{"formula": "CaCoH6Li", "sg": "F-43m", "xc": "mBJ", "effective mass of electrons [m₀]": 0.89}
{"formula": "CdBeSSe", "sg": "P-4m2", "xc": "r2SCAN", "effective mass of electrons [m₀]": 0.21}